Simulation summary

| Compound | Symmetry | System | Method | Lattice contribution to the thermal conductivity along a within one grain of size 100 nm [W/(m K)] | b-axis lattice thermal conductivity of a single 100 nm grain [W/(m K)] | Single-grain lattice thermal conductivity κl (c axis, 100 nm grain) [W/(m K)] |
|---|---|---|---|---|---|---|
| hexagonal La₂OSeF₂ | P6₃/m, #176 | temperature: 600 K | DFT-r2SCAN | 0.87 | 0.87 | 2.5 |
| monoclinic K₃Cr₁₁S₁₈ | C2/m, #12 | temperature: 600 K | DFT-r2SCAN | 1.2 | 3.6 | 0.99 |
| PbFCl-type ZrOS | - | temperature: 300 K | DFT-r2SCAN | 14 | 14 | 6.6 |
| Ba3Mn2HfO9 | P63/mmc | at 600 K | r2SCAN+U | 2.4 | 2.4 | 2.8 |